crystal, symmetry, case, theory, remark, result
"loss of one I atom from adsorbed CH3CH2I to the Rh(111) surface, leaving C2H5* and I*, at a PF3 precoverage of 3.0 per nm²", -, simulation cell of 1.01 nm² in the surface plane, harmonic transition-state theory on optB88-vdW//rev-vdW-DF2, the same calculation in rev-vdW-DF2 missed its lab check on clean surfaces' barriers, log10 k_fwd (s⁻¹) at 200 °C 6.6; log10 k_fwd (s⁻¹) at 300 °C 7.7; log10 k_fwd (s⁻¹) at 400 °C 8.4; log10 of the backward rate constant in site⁻¹ s⁻¹ at 300 °C and unit coverages -3.1
monoclinic hafnia, -, "Os_Hf, charge +3, spin 1/2, about C1 symmetry, nucleus: O with 1 Os at 2.16 Å, 3 Hf at 2.19 to 2.29 Å and 1 O at 2.47 Å, 2.16 Å from the atom with the most spin", r2SCAN on HSE06 geometries, -, eQV_zz/h at the ¹⁷O nucleus -4.84 MHz; Voronoi spin population of the atom 0.021 electrons
titanium disilicide (TiSi2), "Cmcm, no. 63", "decohesion between adjacent (001) planes, C49-type cell (a < c < b), separation between atomic layers spaced 1.78 Å, both cleaved surfaces exposing Ti and Si", r2SCAN, -, unrelaxed E_sep (opening δ = 1.05 Å) 2.686 J m⁻²; unrelaxed E_sep (opening δ = 1.4 Å) 3.054 J m⁻²; unrelaxed E_sep (opening δ = 1.9 Å) 3.272 J m⁻²; unrelaxed E_sep (opening δ = 2.6 Å) 3.411 J m⁻²; unrelaxed E_sep (opening δ = 3.6 Å) 3.513 J m⁻²; unrelaxed cleavage energy at full separation 3.568 J m⁻²
GeO2 in the amorphous state, -, "reaction Ge-O + HCl → Ge-Cl + H-O of one molecule with one Ge-O bond, lowest value found among bonds of this type", rev-vdW-DF2 on r2SCAN+rVV10 geometries, the same calculation in r2SCAN+rVV10 missed its lab check on reaction energies; a learned potential made the glass; the attacked bond doesn't fully break, "energy change on reaction, starting from the free gas and the gas-free glass (negative when favoured) -0.91 eV"
amorphous SiO2 with 1.4 free OH groups per nm², -, "one impact of a neutral 5 eV Cl atom, θ = 0° from the surface normal, impact parameter b = 0.34 Å (O, depth 0.6 Å) and 1.46 Å (Si, depth 1.2 Å), T_slab = 0 K, depth = 0 at the topmost host atom, negative above", r2SCAN molecular dynamics, "one trajectory, not a mean; a learned potential made the glass", projectile dNN (t = 1.3 fs) 3.34 Å; projectile dNN (t = 13.3 fs) 2.71 Å; projectile dNN (t = 25.3 fs) 2.09 Å; projectile dNN (t = 35.8 fs) 1.82 Å; projectile dNN (t = 41.8 fs) 1.92 Å; projectile dNN (t = 71.8 fs) 1.93 Å
HZO (HfZrO4), "Pc, no. 7", "Ga_Hf–W_Hf, polar orthorhombic phase, Hf and Zr in alternate (001) planes, charge -2, spin 3/2, about C1 symmetry, nucleus: Zr with 7 O at 2.04 to 2.25 Å, 3.43 Å from the atom with the most spin", DD-PBE0 on HSE06 geometries, hardly checked against measurements for such a metal; the isotropic part lacks core polarization, "b(⁹¹Zr) (axial hf coupling, A∥ = a + 2b) 0.28 MHz"
amorphous In2O3, -, "In atom (with a share of the trapped electrons; neighbours O at 2.15, 2.17 and 2.31 Å; nearest metal In at 2.99 Å; 1.66 Å from the defect) at an O vacancy with one H 2.5 Å away (charge -1; as H on metal; the missing O was bonded to 3 In; the metals nearest to the vacant site are In at 1.7 Å, In at 2.0 Å, In at 2.5 Å, In at 3.3 Å and In at 4.0 Å)", r2SCAN, "not checked against measurements; a learned potential made the glass; it may ionize in a larger cell; metals trap two of the electrons, and in HSE06 such forms are almost never as stable as charge +1; without the cell's charged background, about 0.2 eV higher per unit of positive charge; with the core hole its sign may differ", initial-state ΔBE(In 1s) vs. the In mean in the defect-free film 0.35 eV; initial-state In 1s core-level binding energy shift relative to the same atom in the defect-free structure 0.15 eV
amorphous indium-zinc oxide (1:2 In:Zn), -, "Zn atom (bonded to 4 O at 1.94 to 2.07 Å), pristine, quenched model 7", r2SCAN with semicore states, such values missed their lab check; a learned potential made the glass, nuclear quadrupole coupling constant C_Q of ⁶⁷Zn 13.1 MHz
bare (10-10)-oriented β-Si3N4 surface, -, "N atom (bonded to 3 H, and to Si of the surface) of intact adsorbed NH3, adsorbed at an areal density of 0.76/nm²", r2SCAN+rVV10, -, N-H bond distance 1.02 Å; N(adsorbate)-Si(surface) bond distance 1.90 Å; height h above the top non-H atom of the adsorbate-free slab 2.1 Å
V_Ga near the HfO2/GaN(0001) interface, -, "6.1 Å inside GaN from interface 1 (GaN Ga face (0001) against HfO2), bonded to 4 N, EF at the top of the GaN valence band, μ_Ga = μ(α-Ga)", r2SCAN, one site in one model; not checked against measurements, defect formation energy in charge state 0 7.45 eV; defect formation energy in charge state -1 8.38 eV
decomposition of adsorbed Al(CH3)2Cl2 to adsorbed Al(CH3)Cl2 and adsorbed CH3 on Al/Ru-terminated RuAl(110), -, -, harmonic transition-state theory on optB88-vdW//rev-vdW-DF2, the same calculation in rev-vdW-DF2 missed its lab check on barriers; a bond is so stretched that an adsorbate may be little more than its pieces; further bonds break past the saddle, log10 k_fwd (s⁻¹) at 200 °C 11.8; log10 k_fwd (s⁻¹) at 300 °C 11.9; log10 k_fwd (s⁻¹) at 400 °C 12.0
amorphous GeSe2, -, "reaction Se-Se + HCl → Se-Cl + H-Se of one molecule with one Se-Se bond, mean over 3 typical bonds", rev-vdW-DF2 on r2SCAN+rVV10 geometries, the same calculation in r2SCAN+rVV10 missed its lab check on reaction energies; a learned potential made the glass; many such bonds gave no path; at some sites the attacked bond doesn't fully break, "energy change on reaction, starting from the free gas and the gas-free glass (negative when favoured) 0.53 eV"
clean (111) surface of iridium, -, "band of the symmetric Ir-Si stretch of SiH bonded to three Ir (mixed with the bend of IrH bonded to 9 Ir and Si; 2 modes per cell) at the reacting site after the step SiH2Cl* → SiH2* + Cl* (earlier: SiH2Cl2 dissociates at its bond to Cl), lateral cell size 1.0 nm²", PBEsol, "such values missed their lab check in r2SCAN+rVV10; one H had left the Si atom beforehand, which the equation doesn't show; the product may have lower forms", harmonic freq. (intensity-weighted avg.) 432 cm^-1
amorphous In-Zn oxide (In:Zn = 5:1), -, "O atom (bonded to 3 In and 1 Zn; 3.99 Å from the defect) at an O vacancy (charge 0; the missing O was bonded to 3 In; nearest metals In at 1.8 Å, In at 1.9 Å, In at 2.4 Å, Zn at 3.0 Å and In at 3.8 Å)", r2SCAN, such values missed their lab check; a learned potential made the glass, ¹⁷O quadrupole coupling constant (C_Q) 1.45 MHz; quadrupolar asymmetry parameter ηQ 0.79
"monolayer α-In2Se3-type In2SeTe2 whose planes run Te, In, Se, In, Te from the bottom", -, "in a form with sixfold metals and the middle anion off-centre, on the polar form's lattice", PBEsol, "not checked against measurements; the gap closes away from the polar form, so it's sensitive to the k-mesh", total energy minus that of the polar structure 113.42 meV per 5-atom cell
reaction 3 Ni(dmap)2(g) + 1/2 [AlCl3]2(g) + 3/2 H2(g) → Ni3Al(s) + 3 Hdmap(g) + 3 CH3N(CH3)CH2C(CH3)O(g) + 3 HCl(g), -, "Hdmap: 1-dimethylamino-2-propanol, dmap: 1-dimethylamino-2-propoxide", ωB97M-V with measured sublimation enthalpies and rev-vdW-DF2's formation energy of the solid, this method missed its lab check, "change in enthalpy on reaction, ΔH, at 298 K 1.77 eV"
amorphous In-Zn oxide (In:Zn = 2:1), -, "O atom (bonded to 3 In and 1 Zn; 3.96 Å from the defect) at interstitial H (charge -1; as a hydroxyl; nearest metals Zn at 2.4 Å, Zn at 2.5 Å, In at 2.7 Å, In at 2.8 Å and In at 3.0 Å)", HSE06 on r2SCAN geometries, "such values missed their lab check; a learned potential made the glass; metals trap two of the electrons, and in HSE06 such forms are almost never as stable as charge +1; includes a lasting rearrangement of the glass; the sign means little, as η is near 1", ¹⁷O quadrupole coupling constant (C_Q) -3.62 MHz
molybdenum disilicide (MoSi2), "I4/mmm, no. 139", "V_Mo^{0}, Mo chemical potential set to that of the pure element", r2SCAN+rVV10 on rescaled r2SCAN geometries, not checked against measurements; vacancy energies converge slowly with the cell's size in this crystal, E_f 4.1 eV
gas-phase reaction Mo(cyclo[CH2CHCHCHCHCHCH])(CO)2 + Si(NH2)(OSiH3)3 → MoH(NHSi(OSiH3)3)(cyclo[CH2CHCHCHCHCHCH])(CO)2, -, second reactant: a molecular model of an amino group on oxide; surface modeled: silicon oxynitride, ωB97X-D3(BJ), "a species has a lower, rearranged form; the path may end in a higher isomer of the product", "ΔSr(T = 298 K, P = 1 bar) -223.8 J/(mol K); vibrational zero-point term in ΔrH -0.6 kJ mol⁻¹"
wurtzite aluminum nitride, "P63mc, no. 186", "Ca_Al–Zn_Al, charge 0, spin 1, about C1 symmetry, nucleus: N with 3 Al at 1.90 to 1.94 Å and 1 Ca at 2.23 Å, with the most spin", r2SCAN on HSE06 geometries, in a test radical the isotropic part was over 25% off the all-electron value, a_iso(¹⁴N) 20.4 MHz; axial part b of the ¹⁴N hyperfine interaction (A∥ = a_iso + 2b) 16.4 MHz
the reaction CNH2* → NH2* + C* on Si/Ti-terminated Ti5Si3(0001), -, -, rev-vdW-DF2, "this method missed its lab check; the program warned about an electronic state; a lower path, on which other bonds change too, may exist", transition-state energy relative to the adsorbed reactant 1.21 eV
an O vacancy with added 2 H near the interface of amorphous ZrO2 on amorphous SiO2, -, 0.3 Å into the amorphous ZrO2 from interface 1, HSE06, one site in one model, net spin polarization N↑ − N↓ in charge state -2 0.00 μ_B
"the second intermediate in the aqueous cleavage of the Si-C bond of SiF3-CH2Cl (a cluster model of a low-k film, as made or after a plasma) by HF2⁻", -, "3 further explicit waters, etchant at 1 mol/L, associative path; at this point: adduct", B3LYP-D4/C-PCM, -, silicon–carbon separation along the bond to the leaving group 1.940 Å
InGaZnO4, P2/m, "Al on Ga's site next to a vacancy of Zn, with its cations ordered, net spin 1 μB at charge -1 and 0 μB at charge -2", HSE06, "one charge is never the lowest (negative U); the carrier changes its orbital on the way; such barriers missed their lab check, and real ones can be far lower", "classical electron trapping barrier from configuration-coordinate potential energy curves, defect charge -1 before capture 0.04 eV; Marcus activation energy for electron capture by the defect in charge state -1 0.15 eV; hole capture barrier from Marcus theory (initial charge state -2) 0.00 eV"
interstitial Cl in amorphous In-Ga-Zn oxide (In:Ga:Zn = 2:1:2), -, "charge -1, as a chloride ion, with Cl bonded to Zn at 2.36 Å, Zn at 2.46 Å, In at 2.64 Å", r2SCAN, a learned potential made the glass, "highest local vibrational mode frequency of the defect (harmonic, frozen host) 266 cm^-1; Bader partial charge on that chlorine -0.66 e"
dissociation of adsorbed Ta(CH3OH)(CH3O)4N to adsorbed Ta(CH3O)4N and CH3OH on N-terminated ε-TaN(10-11), -, -, RPBE//rev-vdW-DF2, this method puts whole depositions too far uphill, "reaction energy E_rxn, non-interacting separate adsorbates -1.38 eV"
h-boron nitride, -, "Mg_B–V_N, at the measured lattice, charge -1, spin 1/2, about Cs symmetry, nucleus: N with 3 B at 1.47 Å and 1 Mg at 2.34 Å, 4.09 Å from the atom with the most spin", HSE06, -, a_iso(¹⁴N) 3.74 MHz; axial part b of the ¹⁴N hyperfine interaction (A∥ = a_iso + 2b) 0.57 MHz; ¹⁴N NQCC 0.15 MHz; electric field gradient asymmetry parameter 0.67; Voronoi spin population of the atom 0.010 electrons; s-projected spin magnetization within the atom's PAW sphere 0.001 electrons
"Si3H8* ⟶ SiH3SiHSiH3* + H* on a 8.9 nm⁻² Cl-precovered, Si-terminated IrSi(011) surface (b < a < c)", -, simulation cell of 1.57 nm² in the surface plane, r2SCAN+rVV10//rev-vdW-DF2, "the same calculation in rev-vdW-DF2 missed its lab check on clean surfaces' barriers; the layer rearranges into a higher form than its reference, and a lower one may exist", reverse activation energy relative to the separately adsorbed products 1.88 eV
titanium (Ti), "P63/mmc, no. 194", lanthanum on the titanium sublattice at the γus configuration for (10-10) slip by 1/3[-12-10], r2SCAN, this method probably overstates the magnetism, magnetic moment of the lanthanum atom on the lattice site closest to the fault 0.02 μ_B; m_La away from the fault (bulk-like site) 0.00 μ_B
V_Ga near the Al2O3/In0.5Ga0.5As(110) interface, -, "d = 1.0 Å from interface 1 on the In0.5Ga0.5As side, upper In0.5Ga0.5As (110) face contacting Al2O3, 3×As + 1×O coordination", HSE06, one site in one model; one charge is only metastable; includes a wider rearrangement of the stack; not converged with the cell's size; this method missed its lab check; includes rebonding, "position of the vertical 0 → -1 level above the top of the valence band of In0.5Ga0.5As 0.44 eV; reorganization energy in the final charge state, q = 0 → -1 0.51 eV; mass-weighted displacement ΔQ between charge states 0 and -1 6.0 amu^½ Å"
AuAl2, Fm-3m, "Ar migration by the interstitial mechanism, on the way Ar takes a site of Al and pushes that atom out, under 1 bar of Ar, as if the solution stayed dilute and no compound formed", r2SCAN + harmonic transition-state theory, "not checked against measurements; one saddle of the network is mostly a move of host atoms, with an assumed prefactor", log₁₀[Φ/(atoms m⁻¹ s⁻¹)] at 100 °C -76.5; log₁₀[Φ/(atoms m⁻¹ s⁻¹)] at 400 °C -34.9; log₁₀[Φ/(atoms m⁻¹ s⁻¹)] at 800 °C -15.6
tantalum disilicide (TaSi2), "P6222, no. 180", "isolated [0001] nanowire with a diameter of 0.87 nm, made, Ta9Si18 per period, 27 atoms in total", RPBE on rescaled r2SCAN geometries, partly reconstructed from the ideal cut, maximum atomic magnetic moment 0.18 μ_B; lowest signed atom-resolved magnetic moment (positive along the largest moment) -0.01 μ_B; sum of local magnetic moments per 27-atom cell 0.40 μ_B